A Ga atom (bonded to 4 O; 3.67 Å from the defect) at interstitial H (charge +1; as a hydroxyl; nearest metals Ga at 2.6 Å, In at 2.6 Å, Zn at 2.6 Å, Zn at 2.9 Å and Ga at 3.2 Å) in amorphous InGaZnO4 was studied in DFT (r2SCAN) (remark: not checked against measurements; a learned potential made the glass; includes a lasting rearrangement of the glass; without the cell's charged background, about 0.2 eV higher per unit of positive charge; with the core hole its sign may differ), where its initial-state ΔBE(Ga 1s) vs. the Ga mean in the defect-free film equals -0.07 eV and its initial-state Ga 1s core-level binding energy shift relative to the same atom in the defect-free structure equals -0.21 eV.